Computed values

| compound | space group | case | method | remark | result |
|---|---|---|---|---|---|
| Ba-doped m-HfO2 (P21/c), 6.25 cat% Ba, with 3.12% compensating O vacancies | - | clamped to the polar phase's (111) plane at 0% biaxial strain, in its own lowest orientation, one quasi-random Hf30Ba2O62 cell | r2SCAN+rVV10 | the monoclinic phase is strongly distorted | density 9.737 g cm⁻³; effective polar vibrational mode frequency 235 cm-1 |
| RuAl | Pm-3m, #221 | zinc atoms randomly occupying ruthenium lattice sites, 6.1 per 100 lattice sites, or 12% of the Ru sites | DFT-PBEsol | - | density 7.71 g cm⁻³; volume change relative to the perfect crystal with the same number of lattice sites (uncertainty at least 0.5 percentage points) 0.9 % |
| W | Im-3m, #229 | fluorine atoms randomly occupying tungsten lattice sites, 6.0 per 100 lattice sites | DFT-PBEsol | many defects may have changed form on relaxing | density 18.7 g cm⁻³; volume change relative to the perfect crystal with the same number of lattice sites (uncertainty at least 0.5 percentage points) -0.7 % |
| polar orthorhombic (Pca21) Hf0.75Zr0.25O2 with Ti on 3.12% of the cation sites | - | stress-free, one quasi-random Hf23Zr8TiO64 cell | r2SCAN+rVV10 | - | density 9.244 g cm⁻³; effective polar vibrational mode frequency 305 cm-1 |
| Zr4Al3 | P6/mmm | randomly placed Al atoms on Zr sites, 6.2 per 100 lattice sites, or 11% of the Zr sites | DFT-PBEsol | - | density 5.24 g cm⁻³; volume change relative to the perfect crystal with the same number of lattice sites (uncertainty at least 0.5 percentage points) -1.6 % |
| solid Lu(C15H26NSi)(C4H14NSi2)2 (C15H26NSi has SMILES Cc1c(C)c(C)[c-]([Si](C)(C)N2CCCC2)c1C, C4H14NSi2 has SMILES C[SiH](C)[N-][SiH](C)C) | - | molecular crystal, space group P21/c, 4 formula units per primitive cell | rev-vdW-DF2 | - | density 1.443 g cm⁻³; lattice constant along the unique axis 18.969 Å |
| solid BiNi(thd)2(hfac)3 | - | molecular crystal, space group P21/c, 4 formula units per primitive cell, an ordered model of a disordered crystal | rev-vdW-DF2 | - | density 1.783 g cm⁻³; lattice constant along the unique axis 13.444 Å |
| Ru | P63/mmc | randomly placed Zr atoms on Ru sites, 3.1 per 100 lattice sites | DFT-PBEsol | - | density 12.5 g cm⁻³; volume change relative to the perfect crystal with the same number of lattice sites (uncertainty at least 0.5 percentage points) 1.5 % |